GGA-PBEsol predicts that the band of the Ru-C stretch of CH bonded to two C and Ru (mixed with the skeletal bend at Ru bonded to five C and two O; skeletal bend at CH bonded to two C and Ru; one mode per cell) at the reacting site after the step O-H* + Ru(EtCp)(dmpd) → O-Ru(EtCp)* + Hdmpd (dmpd = 2,4-dimethylpentadienyl) on Q³ α-cristobalite SiO2(101) surface (4.9 SiOH nm⁻²) (cell area 1.6 nm²) (remark: such values missed their lab check in r2SCAN+rVV10; the product may have lower forms; less sure, as it couples to atoms that were held) has a harmonic frequency of 370 cm⁻¹.
rev-vdW-DF2 predicts that the band of the antisymmetric Si-N stretch of NH bonded to two Si (one mode per cell) at the reacting site after the step N-H* + SiMe3(NMe2) → N-SiMe3* + HNMe2 on Si(100)-(2×1), with one NH2 and one H on each dimer, and every NH2 on the same side of the row (1.2 nm² cell) (remark: the product may have lower forms) has a harmonic frequency of 921 cm⁻¹.
GGA-PBEsol gives the band of the wag of SiH2 bonded to I and N (one mode per cell) at the reacting site after the step N-H* + SiH2I2 → N-SiH2I* + HI on β-Si3N4(0001) with 6.0 NH2/nm² and 6.0 NH/nm² (cell area 1.5 nm²) (remark: such values missed their lab check in r2SCAN+rVV10; the product may have lower forms) a harmonic frequency of 816 cm⁻¹.